First-principles data

Formula, Space group, Case, Theory, ε_⊥ (normal to the (0001) plane) [%]
Sc2CH2, P-3m1, +1% biaxial strain in the (0001) plane, r2SCAN, -0.557
In5NP2As2, R3m, -0.8% biaxial strain in the (0001) plane, r2SCAN, 0.474
alpha-quartz GeO2, P3121, -3% biaxial strain in the (0001) plane, r2SCAN, 1.389
MgSc2GeO6, P-3m1, +0.8% biaxial strain in the (0001) plane, r2SCAN, -1.483
Mo2Ti3, R-3m, +2% biaxial strain in the (0001) plane, r2SCAN, -1.580
S2Se2TaW, P3m1, +2% biaxial strain in the (0001) plane, r²SCAN+D3(BJ), -0.636
Mo2O8W, P-3m1, -1.5% biaxial strain in the (0001) plane, r²SCAN+rVV10, 2.940
Al3BGaP5, R3m, -1% biaxial strain in the (0001) plane, r2SCAN, 0.460
CdS, R3m, +1.5% biaxial strain in the (0001) plane, HSE06, -1.328
MgSe2Sr, R-3m, +1% biaxial strain in the (0001) plane, r2SCAN, -0.678
ordered Ge0.25Si0.75, R-3, +0.5% biaxial strain in the (0001) plane, r2SCAN, -0.198
LaZnSi, P-6m2, +3% biaxial strain in the (0001) plane, r2SCAN, -1.850